Calculations on triclinic Br3Cl3Cs2Ga2 [P1] with GGA-PBEsol yield a θD from elastic constants of 91.16 K.

With N12, we obtain for tetragonal CdNa2Se4Si [I-42m] a θD from elastic constants of 197.7 K.